[DFT (PBE)] CoCuGa3 (P3m1): unit cell dimension a = 4.130 angstrom, c = 4.964 angstrom, mass per unit volume = 7.509 g/cm^3, mean distance to the closest neighbouring atom = 2.449 angstrom, minimum interatomic distance = 2.415 angstrom
[DFT (PBEsol)] Ge1 Hf1 Si1 Ti1 (Pmmm): unit cell dimension a = 3.747 angstrom, b lattice parameter = 3.810 angstrom, c = 4.552 angstrom, mass per unit volume = 8.359 g/cm^3, mean distance to the closest neighbouring atom = 2.672 angstrom, mean separation ⟨d⟩ between titanium and its 12 closest neighbors = 2.862 angstrom
[r²SCAN+rVV10] monoclinic ferroelectric SnPS3, Al_Sn (9-fold site), dopant: Al, 25%: unit cell dimension a = 6.432 angstrom, b lattice parameter = 7.480 angstrom, c = 11.49 angstrom, average nearest-neighbor distance at the 9-coordinate dopant site = 2.956 angstrom, per-atom volume change ΔV/V0 = 2.417 %
[DFT (r2SCAN)] diamond cubic Si, O_Si, substitution level 1/54: unit cell dimension a = 5.415 angstrom, average nearest-neighbor distance at the 4-coordinate dopant site = 2.224 angstrom, per-atom volume change ΔV/V0 = -1.433 %
[DFT (PBEsol)] Na2CeYSe4 (C2/m): unit cell dimension a = 13.96 angstrom, b lattice parameter = 4.164 angstrom, c = 7.218 angstrom, mass per unit volume = 4.748 g/cm^3, mean distance to the closest neighbouring atom = 2.900 angstrom, conventional-cell β = 99.95 deg
[DFT (PBE)] As4 Ba1 Pd4 Sr1 (C2/m), Sb_As (site 1 of 2), substitution level 1/12: unit cell dimension a = 11.41 angstrom, b lattice parameter = 4.517 angstrom, c = 9.036 angstrom, average nearest-neighbor distance at the 5-coordinate dopant site = 2.765 angstrom, per-atom volume change ΔV/V0 = 1.578 %
[DFT (PBE)] Cd4 S1 Se1 Te2 (R3m): unit cell dimension a = 4.487 angstrom, c = 43.98 angstrom
[r²SCAN+D3(BJ)] Ga1 In3 Se2 Te2 (P3m1), Pb_In (next to 1 In and 3 Te), substitution level 1/12: unit cell dimension a = 4.123 angstrom, c = 17.22 angstrom, average nearest-neighbor distance at the 4-coordinate dopant site = 2.954 angstrom, per-atom volume change ΔV/V0 = 1.077 %
[DFT (PBEsol)] Ge4 N8 Si1 Sn1 (C2/m), Sb_Ge (4-fold site), substitution level 1/8: unit cell dimension a = 10.16 angstrom, b lattice parameter = 5.914 angstrom, c = 5.949 angstrom, average nearest-neighbor distance at the 4-coordinate dopant site = 2.087 angstrom, per-atom volume change ΔV/V0 = 3.675 %
[DFT (PBE)] Pt1 Sn2 Zn1 (P-3m1), Pd_Pt, substitution level 1/9: unit cell dimension a = 4.395 angstrom, c = 5.225 angstrom, average nearest-neighbor distance at the 8-coordinate dopant site = 2.739 angstrom, per-atom volume change ΔV/V0 = -0.082 %
[DFT (PBE)] Hf1 O8 Zr3 (I-42m): unit cell dimension a = 5.114 angstrom, c = 10.55 angstrom
[DFT (PBEsol)] Hf1 Zr1 (P-6m2): unit cell dimension a = 3.174 angstrom, c = 5.055 angstrom
[DFT (r2SCAN)] Hf2 S10 Zr3, nanosheet: unit cell dimension a = 3.679 angstrom, b lattice parameter = 16.01 angstrom, out-of-plane distance between the outermost atoms = 2.893 angstrom
[DFT (PBEsol)] Al1 Ga5 N6 (P3m1), O_N (site 6 of 6), dopant: O, 16.7%: unit cell dimension a = 3.184 angstrom, c = 15.76 angstrom, average nearest-neighbor distance at the 4-coordinate dopant site = 2.034 angstrom, per-atom volume change ΔV/V0 = 2.850 %
[DFT-LDA] LiFeSSe (P3m1): unit cell dimension a = 3.504 angstrom, c = 6.422 angstrom, mass per unit volume = 4.227 g/cm^3, mean distance to the closest neighbouring atom = 2.184 angstrom, mean separation ⟨d⟩ between selenium and its 4 closest neighbors = 2.383 angstrom
[DFT (PBE)] HfZrCN (R3m), O substituting for C, 1 in 7: unit cell dimension a = 3.265 angstrom, c = 16.02 angstrom, average nearest-neighbor distance at the 6-coordinate dopant site = 2.377 angstrom, per-atom volume change ΔV/V0 = -0.406 %